Calculated properties

Compound	Symmetry	Functional	N(EF) [per eV per atom]
Pd2RuSe2	Ibam	DFT (r2SCAN)	0.35
monoclinic ZnIr₂Ca₈	Cm	DFT (r2SCAN)	0.57
LiPt3B	P-62m	DFT (r2SCAN)	0.32
orthorhombic NiY₂Si	Amm2	DFT (r2SCAN)	0.74
tetragonal GaNb₁₄Ta	P4/mmm	DFT (r2SCAN)	1.25
tetragonal ordered Co₃Ge₀.₅Si₀.₅	P4/mmm	DFT (r2SCAN)	0.58
orthorhombic AlSr₄Ge₃	Pmm2	DFT (r2SCAN)	0.26
Ca2IrCu	P4/mmm	DFT (r2SCAN)	0.27
tetragonal InNb₃	P4/mmm	DFT (r2SCAN)	0.58
monoclinic In₃AgLa₂	Cm	DFT (r2SCAN)	0.61
monoclinic Ti₃Zr₂ScN₆	C2/m	DFT (r2SCAN)	0.36
tetragonal Ni₄VNb₄P₄	I4/m	DFT (r2SCAN)	0.45